First-principles data

formula & system & theory & remark & formation energy E_f [eV] \\
\hline
β-NaFeO2-type magnesium silicon nitride & neutral Si_Mg, vs. pure elements, 32 atoms/cell & LDA & doubtful: it includes the strain energy of another functional's geometry & 4.18 \\
cubic dititanium carbide & neutral O_i, 24-atom supercell, C-rich conditions & PBE & - & -5.72 \\